unterminated amorphous InGaZnO$_{4}$, one impact of a neutral 5 eV F atom, θ = 0°, aim point 0.1 Å from the topmost In atom, impact parameters 1.69 Å to O at the top and 0.10 Å to In at 1.2 Å below the top, T = 0 K by r2SCAN molecular dynamics (remark: the total energy wasn't well conserved; one trajectory, not a mean; a learned potential made the glass) -> greatest recoil energy of any of the slab's O atoms 1.24 eV, greatest recoil energy of any of the slab's In atoms 1.96 eV, greatest recoil energy of any of the slab's Ga atoms 0.22 eV, greatest recoil energy of any of the slab's Zn atoms 0.08 eV
reconstructed amorphous SiO$_{2}$ with F, one impact of a neutral 25 eV Ar atom, incident along the normal, aimed at a point 0.1 Å from the highest atom, which is F, on a line that passes 0.10 Å from F 0.8 Å above the top and 1.02 Å from Si 0.4 Å below the top, slab at 0 K by r2SCAN molecular dynamics (remark: the total energy wasn't well conserved; one trajectory, not a mean; a learned potential made the glass) -> greatest recoil energy of any of the slab's O atoms 1.95 eV, greatest recoil energy of any of the slab's Si atoms 4.22 eV, greatest recoil energy of any of the slab's F atoms 12.45 eV